First-principles data

MACE-MPA-0 (machine-learned potential) gives a neutral carbon vacancy in β-silicon carbide (in the carbon-rich limit, using a cell of 54 atoms) a formation energy of 3.2 eV.

PBE+D3 gives a neutral H interstitial in Ga4Te2SeS (space group P3m1) (32-atom cell, from the pure elements) (remark: doubtful: it includes the strain energy of another functional's geometry) a formation energy of 1.2 eV.

r2SCAN meta-GGA gives a neutral nickel vacancy in shandite-type In$_2$Ni$_3$S$_2$ (pure-element reservoirs, 28-atom supercell) a formation energy of 0.7 eV.

DFT-LDA gives a neutral sodium vacancy in AlNaSi (space group P4/nmm) (pure-element reservoirs, 24-atom supercell) (remark: doubtful: it includes the strain energy of another functional's geometry) a formation energy of 1.2 eV.

revPBE+D3(BJ) gives a neutral silicon vacancy in a sheet of CHgSeSi (biaxial strain ε$_∥$ = +1.5%, cell size 36 atoms, pure-element references) (remark: doubtful: it includes the strain energy of another functional's geometry) a formation energy of 0.4 eV.

rev-vdW-DF2 predicts that neutral antisite sulfur on the tellurium sublattice in MgSSnTe (space group R3m) (pure-element reservoirs, 28-atom supercell) has a formation energy of -0.7 eV.

MACE-MPA-0 (machine-learned potential) gives neutral antisite gallium on the sulfur sublattice in CuGaSSe (space group I2$_1$2$_1$2$_1$) (pure-element reservoirs, 32-atom supercell) a formation energy of 2.2 eV.

PET-OMat-S+D3(BJ) (machine-learned potential) predicts that a neutral Se interstitial in W5S6Se4 (space group Cm) (30-atom cell, from the pure elements) has a formation energy of 3.7 eV.

rSCAN gives a neutral nitrogen vacancy (next to 3 Mo and 3 Ti) in Mo$_3$N$_4$Ti (space group P$\bar{6}$m2) (pure-element reservoirs, 32-atom supercell) (remark: doubtful: it includes the strain energy of another functional's geometry) a formation energy of 3.2 eV.

DFT (PBEsol) predicts that neutral interstitial lithium in GeO$_8$Sn$_3$ (space group P2/m) (pure-element reservoirs, 24-atom supercell) (remark: doubtful: it includes the strain energy of another functional's geometry) has a formation energy of -1.4 eV.

SevenNet-l3i5 (machine-learned potential) gives a neutral tin vacancy (site 1 of 3) in Ge$_4$SiSn$_3$ (space group P3m1) (pure-element reservoirs, 32-atom supercell) a formation energy of 1.4 eV.

MACE-MPA-0+D3(BJ) (machine-learned potential) gives a neutral selenium vacancy (3-fold site) in Be$_4$CdSSe$_4$ (space group Imm2) (pure-element reservoirs, 30-atom supercell) a formation energy of 3.6 eV.

DFT (PBE) gives a neutral Cr vacancy in ZnCr2Se4 (space group Fd-3m) (28-atom cell, from the pure elements) a formation energy of 2.9 eV.

SevenNet-l3i5 (machine-learned potential) predicts that a neutral copper vacancy (next to 4 Cu and 4 Ni) in AlCu$_2$Ni (space group F$\bar{4}$3m) (pure-element reservoirs, 32-atom supercell) has a formation energy of 0.9 eV.

DFT (PBE) gives a neutral magnesium vacancy in inverse spinel magnesium gallate (space group Imma) (pure-element reservoirs, 28-atom supercell) (remark: doubtful: it includes the strain energy of another functional's geometry) a formation energy of 8.3 eV.

SevenNet-l3i5 (machine-learned potential) gives a neutral Nb vacancy (site 2 of 2) in TaNb3O8 (space group Cmmm) (24-atom cell, from the pure elements) a formation energy of 1.0 eV.

PET-OMat-S (machine-learned potential) gives neutral interstitial nickel in NiPtSn$_2$Zr$_2$ (space group R3m) (pure-element reservoirs, 24-atom supercell) a formation energy of 0.5 eV.

DFT (PBEsol) gives a neutral gallium vacancy in As$_5$GaIn$_5$Sb (space group P3m1) (pure-element reservoirs, 48-atom supercell) a formation energy of 2.9 eV.

DFT (PBEsol) gives neutral interstitial nitrogen in GeSiW (space group I4mm) (pure-element reservoirs, 27-atom supercell) a formation energy of 1.9 eV.

DFT (PBEsol) gives neutral antisite indium on the aluminum sublattice in AlInLuO$_6$Sc (space group R3) (pure-element reservoirs, 40-atom supercell) a formation energy of 3.9 eV.

PET-OMat-S (machine-learned potential) predicts that a neutral selenium vacancy (site 3 of 3) in Pb$_2$S$_3$Se$_3$Sn$_4$ (space group Pm) (pure-element reservoirs, 24-atom supercell) has a formation energy of 2.1 eV.

DFT (PBE) predicts that neutral interstitial hafnium in HfSSe (space group P2/m) (pure-element reservoirs, 24-atom supercell) (remark: doubtful: it includes the strain energy of another functional's geometry) has a formation energy of -0.5 eV.

r2SCAN meta-GGA predicts that a neutral germanium vacancy (site 5 of 9) in Ge$_3$Si (space group P3m1) (in the germanium-rich limit, using a cell of 36 atoms) (remark: doubtful: it includes the strain energy of another functional's geometry) has a formation energy of 3.2 eV.

optB86b-vdW predicts that a neutral nitrogen vacancy (site 1 of 2) in β-germanium nitride (space group P6$_3$/m) (in the nitrogen-rich limit, using a cell of 28 atoms) (remark: doubtful: it includes the strain energy of another functional's geometry) has a formation energy of 2.7 eV.

DFT (PBE) gives a neutral Pt vacancy in half-Heusler TiPtSn (space group F-43m) (24-atom cell, from the pure elements) a formation energy of 3.5 eV.

PBE+D3(BJ) gives a neutral selenium vacancy (site 3 of 3) in SSe$_3$W$_2$ (space group Pmn2$_1$) (pure-element reservoirs, 24-atom supercell) a formation energy of 3.0 eV.

DFT (PBE) predicts that a neutral O vacancy (4-fold site) in SrAg4CdO4 (space group C2) (30-atom cell, from the pure elements) has a formation energy of 1.9 eV.

MACE-MPA-0 (machine-learned potential) gives a neutral indium vacancy (site 1 of 2) in As$_5$Ga$_2$In$_3$ (space group Cm) (pure-element reservoirs, 30-atom supercell) a formation energy of 2.0 eV.

DFT (PBEsol) predicts that a neutral Se-on-S antisite (site 2 of 3) in Zn2SSe (space group P3m1) (48-atom cell, from the pure elements) has a formation energy of 0.3 eV.

DFT (PBEsol) gives a neutral titanium vacancy (next to 6 N) in CN$_4$Ti$_5$ (space group C2/m) (pure-element reservoirs, 30-atom supercell) a formation energy of 4.0 eV.

r2SCAN meta-GGA gives a neutral tellurium vacancy (next to 1 Cd and 3 Mn) in CdMnTe$_2$ (space group Cm) (pure-element reservoirs, 32-atom supercell) (remark: doubtful: it includes the strain energy of another functional's geometry) a formation energy of 3.0 eV.

When C (graphite, P63/mmc) is measured, the vacancy formation energy is 7 eV (experimental estimate). r2SCAN+rVV10 gives the neutral vacancy in carbon (space group Fmmm) (pure-element reservoirs, 24-atom supercell) (remark: doubtful: it includes the strain energy of another functional's geometry) a formation energy of 8.0 eV.